DFT results

## ordered Ba₀.₅Sr₀.₅TiO₃ (space group Fm3̄m, cubic)
DFT-LDA results
remark: doubtful: the cell and its end members may not have kept one structure
SrTiO₃–BaTiO₃ mixing energy (I4/mcm endmembers as reference): 8.557 meV per atom